Compound  Symmetry  Method  Result
monoclinic Ba<sub>2</sub>SrUAs<sub>4</sub>  P2/m  r²SCAN+rVV10  magnitude of the spin contribution to the uranium magnetic moment in the presence of SOC 0.62 Bohr magnetons
orthorhombic Ni<sub>3</sub>Ir  Pmm2  r2SCAN  magnitude of the spin contribution to the iridium magnetic moment in the presence of SOC 0.60 Bohr magnetons; total m<sub>s</sub> (with SOC) 2.73 μB per formula unit
tetragonal Zr<sub>2</sub>Ir<sub>9</sub>Zn  P4/mmm  r2SCAN  magnitude of the spin contribution to the iridium magnetic moment in the presence of SOC 0.00 Bohr magnetons
monoclinic KCrSnS<sub>4</sub>  Pm  r2SCAN  magnitude of the spin contribution to the chromium magnetic moment in the presence of SOC 2.78 Bohr magnetons
triclinic Rb<sub>2</sub>IBr<sub>8</sub>  P-1  r²SCAN+rVV10  magnitude of the spin contribution to the iodine magnetic moment in the presence of SOC 0.18 Bohr magnetons
orthorhombic ScVPt<sub>2</sub>Sn<sub>2</sub>  Pmn2<sub>1</sub>  r2SCAN  magnitude of the spin contribution to the vanadium magnetic moment in the presence of SOC 1.42 Bohr magnetons
Ti2Ta  P-1  r2SCAN  magnitude of the spin contribution to the titanium magnetic moment in the presence of SOC 0.34 Bohr magnetons; total m<sub>s</sub> (with SOC) 0.07 μB per formula unit
Nb2WMn  P4/mmm  r2SCAN  magnitude of the spin contribution to the niobium magnetic moment in the presence of SOC 0.54 Bohr magnetons; magnitude of the spin contribution to the manganese magnetic moment in the presence of SOC 2.77 Bohr magnetons